DFT results

According to rSCAN, RbK3ZnP2 (R3m) has a calculated bandgap of 1.24 eV. According to r2SCAN+D3(BJ), a neutral Y monovacancy (VY) in YLuSc2O6 (R3) (40-site supercell) has a calculated largest E_g near the Fermi energy of 4.268 eV and a calculated E_gap (HOMO-LUMO) of 0.473 eV. According to PBEsol, a (100)-oriented MnRu3 surface (Pmmn) (film 8.3 angstroms in thickness) has a magnetization M of 0.30 μB per atom. At the r²SCAN level, the (100) surface of LaRhPdIn2 (P4/nmm) (6.8 Å film) shows a surface formation energy of 1.05 J/m2. According to HSE06, a (10-10)-oriented PtAl4Si surface (R-3m) (film 4.9 angstroms in thickness) has a calculated bandgap of 0.00 eV. According to PBEsol, a neutral Mg-on-Al antisite defect (MgAl) in Mg2Ir5AlB2 (P4/mbm) (40-site supercell) has an average DOS within approximately ±0.4 eV of the Fermi level of 0.340 states/eV per atom. At the r2SCAN+rVV10 level, a nanosheet of ScGeSe3 (Cmc21) (1L nanosheet) shows a cleavage energy of 0.28 J/m2. According to LDA, Co at the Ni position (CoNi) in Ca2Ni6GeC (R-3m) (1 in every 24 substituted) (remark: doubtful: it includes the strain energy of another functional's geometry) has a ΔE_sub of 0.39 eV.